{"formula": "lead tin cadmium telluride (Pb3SnCd2Te6)", "sg": "P3m1, no. 156", "xc": "LDA", "density of states within about 0.4 eV of the Fermi level [states/eV per atom]": 0.165}
{"formula": "PbSnSi4CGe5", "sg": "R3, no. 146", "case": "+2.4% biaxial strain in the (0001) plane, other dimensions held", "xc": "PBEsol", "density of states within about 0.4 eV of the Fermi level [states/eV per atom]": 0.211, "energy relative to the unstrained cell [meV/atom]": 11.60, "mean in-plane stress, positive in tension [GPa]": 3.599}
{"formula": "Mo3SnSe3Te5", "sg": "P3m1, no. 156", "xc": "rev-vdW-DF2", "density of states within about 0.4 eV of the Fermi level [states/eV per atom]": 0.250}
{"formula": "Rh2O3(II)-type Fe2O3", "sg": "Pbcn, no. 60", "case": "+1% uniaxial strain along [100]", "xc": "PBEsol", "density of states within about 0.4 eV of the Fermi level [states/eV per atom]": 0.801, "spin polarisation near the Fermi level [%]": -81.58, "largest spin moment on one atom [μB]": 0.859, "lab value": "unstrained Fe2O3 (α, R-3c): ordered moment 4.9 μB (for Fe, 4.2 K)"}
{"formula": "VMnFeMg intermetallic", "sg": "F-43m, no. 216", "xc": "PBEsol", "remark": "doubtful", "density of states within about 0.4 eV of the Fermi level [states/eV per atom]": 0.874, "spin polarisation near the Fermi level [%]": -62.39, "largest spin moment on one atom [μB]": 1.870}
{"formula": "Nb3WS7Te", "sg": "Pm, no. 6", "case": "at 3 GPa", "xc": "HSE06", "density of states within about 0.4 eV of the Fermi level [states/eV per atom]": 0.383}
{"formula": "Au8Ag3 intermetallic", "sg": "C2/m, no. 12", "case": "-1.5% biaxial strain in the (001) plane", "xc": "HSE06", "density of states within about 0.4 eV of the Fermi level [states/eV per atom]": 0.226}
{"formula": "NbBaP2O8", "sg": "P-3m1, no. 164", "case": "+3.38% shear strain between [0001] and [1-100]", "xc": "LDA", "remark": "doubtful: a missing or small moment may come from starting with too little spin, or none", "density of states within about 0.4 eV of the Fermi level [states/eV per atom]": 0.366}
{"formula": "strontium yttrium sulfide (SrY2S3)", "sg": "P-3m1, no. 164", "case": "started as P-3m1 (form 1)", "xc": "HSE06", "density of states within about 0.4 eV of the Fermi level [states/eV per atom]": 0.291}
{"formula": "4Hc-TaSe2", "sg": "P63mc, no. 186", "case": "-0.5% biaxial strain in the (0001) plane", "xc": "LDA", "density of states within about 0.4 eV of the Fermi level [states/eV per atom]": 0.677}
{"formula": "zinc molybdenum nitride (ZnMoN2)", "sg": "P3m1, no. 156", "xc": "PBEsol", "density of states within about 0.4 eV of the Fermi level [states/eV per atom]": 0.485, "energy relative to the P63/mmc order [meV/atom]": 429.3}
{"formula": "MoTa2Si2C5", "sg": "P3m1, no. 156", "case": "P3m1 order with 36% unlike pairs", "xc": "PBEsol", "density of states within about 0.4 eV of the Fermi level [states/eV per atom]": 0.410, "energy relative to the P3m1 order with 43% unlike pairs [meV/atom]": -31.45}
{"formula": "calcium magnesium yttrium oxide (CaMgY2O8)", "sg": "Cm, no. 8", "xc": "LDA", "density of states within about 0.4 eV of the Fermi level [states/eV per atom]": 0.747}
{"formula": "HfNi6Ge6", "sg": "P6/mmm", "case": "-1.5% biaxial strain in the (0001) plane", "xc": "LDA", "density of states within about 0.4 eV of the Fermi level [states/eV per atom]": 0.594}
{"formula": "zinc germanide (Zn3Ge)", "sg": "Immm, no. 71", "xc": "r2SCAN", "density of states within about 0.4 eV of the Fermi level [states/eV per atom]": 0.279}
{"formula": "Ti5Ir6Cu intermetallic", "sg": "Immm, no. 71", "xc": "r2SCAN+rVV10", "density of states within about 0.4 eV of the Fermi level [states/eV per atom]": 0.638}
{"formula": "PdSn3P4", "sg": "Fmm2", "xc": "vdW-DF2", "density of states within about 0.4 eV of the Fermi level [states/eV per atom]": 0.145}
{"formula": "Ti3Mn8Al intermetallic", "sg": "P3m1, no. 156", "xc": "r2SCAN", "density of states within about 0.4 eV of the Fermi level [states/eV per atom]": 1.066}
{"formula": "Ge3Si4C5", "sg": "P3m1, no. 156", "xc": "LAK", "density of states within about 0.4 eV of the Fermi level [states/eV per atom]": 0.151}
{"formula": "chromium niobium titanium nitride (Cr3NbTi2N6)", "sg": "P3m1, no. 156", "xc": "LDA", "density of states within about 0.4 eV of the Fermi level [states/eV per atom]": 0.602, "spin polarisation near the Fermi level [%]": 28.21, "largest spin moment on one atom [μB]": 1.848}
{"formula": "Rh6CoNiAl8", "sg": "I4/mmm", "case": "+3% biaxial strain in the (001) plane", "xc": "AM05", "density of states within about 0.4 eV of the Fermi level [states/eV per atom]": 0.399}
{"formula": "SnTiSe4", "sg": "P-42c", "case": "at 4.5 GPa", "xc": "rSCAN", "density of states within about 0.4 eV of the Fermi level [states/eV per atom]": 0.181}
{"formula": "Ba4TeSI2", "sg": "P-1, no. 2", "xc": "vdW-DF3-opt2", "density of states within about 0.4 eV of the Fermi level [states/eV per atom]": 0.471}
{"formula": "Zr3Co3Zn2Hg intermetallic", "sg": "Amm2, no. 38", "case": "-3% biaxial strain in the (001) plane", "xc": "PBEsol", "density of states within about 0.4 eV of the Fermi level [states/eV per atom]": 0.827, "spin polarisation near the Fermi level [%]": -2.49, "largest spin moment on one atom [μB]": 0.341, "energy relative to the unstrained cell [meV/atom]": 14.98, "mean in-plane stress, positive in tension [GPa]": -5.192}
{"formula": "Pd2AuCuSn4 intermetallic", "sg": "P-3m1, no. 164", "xc": "r2SCAN", "density of states within about 0.4 eV of the Fermi level [states/eV per atom]": 0.327}
{"formula": "Rh2MnTeO8", "sg": "P2/m, no. 10", "xc": "r2SCAN", "density of states within about 0.4 eV of the Fermi level [states/eV per atom]": 0.323, "spin polarisation near the Fermi level [%]": 40.21, "largest spin moment on one atom [μB]": 3.171}
{"formula": "nickel cobalt silicide (NiCo3Si8)", "sg": "Cmmm, no. 65", "xc": "PBEsol", "density of states within about 0.4 eV of the Fermi level [states/eV per atom]": 0.284}
{"formula": "FePtPdNi intermetallic", "sg": "Pmm2, no. 25", "case": "-3.6% biaxial strain in the (100) plane", "xc": "AM05", "density of states within about 0.4 eV of the Fermi level [states/eV per atom]": 0.963, "spin polarisation near the Fermi level [%]": -52.87, "largest spin moment on one atom [μB]": 3.065}
{"formula": "niobium tungsten molybdenum selenide (NbW2MoSe8)", "sg": "P3m1, no. 156", "xc": "optB86b-vdW", "density of states within about 0.4 eV of the Fermi level [states/eV per atom]": 0.253}
{"formula": "Y2Co3RhB4C2", "sg": "C222", "xc": "PBEsol", "remark": "doubtful: the average over energy may be far from the value at the Fermi level itself, and can even change the other way", "density of states within about 0.4 eV of the Fermi level [states/eV per atom]": 0.691}
{"formula": "WRuCoAl9 intermetallic", "sg": "R3, no. 146", "xc": "PBEsol", "density of states within about 0.4 eV of the Fermi level [states/eV per atom]": 0.377, "spin polarisation near the Fermi level [%]": -35.36, "largest spin moment on one atom [μB]": 0.923}
{"formula": "palladium manganese nickel sulfide (Pd6MnNiS8)", "sg": "P2/m, no. 10", "xc": "optB88-vdW", "density of states within about 0.4 eV of the Fermi level [states/eV per atom]": 0.305, "spin polarisation near the Fermi level [%]": -25.42, "largest spin moment on one atom [μB]": 3.839}